First-principles data

Ni8P2Sc (C2/m) | DFT-PBEsol (remark: without LO-TO splitting) | top zone-centre optical mode 459 cm⁻¹